Simulation summary

r²SCAN+SOC run on MgY₂Se₃ (I4/mmm), (100) surface plane, 7.9 Å film finished: work function = 3.13 eV
BEEF-vdW run on CoFe₂Se₄ (C2/m), (010) surface plane, 8.7 Å film finished: work function = 5.12 eV
vdW-DF2 run on Nb6Ni7 (R-3m), (10-11) surface, 12.4 Å film finished: work function = 4.47 eV
DFT-r2SCAN run on Mg₂LaPd (Cmcm), (001) surface plane, 12.4 Å film finished: work function = 3.29 eV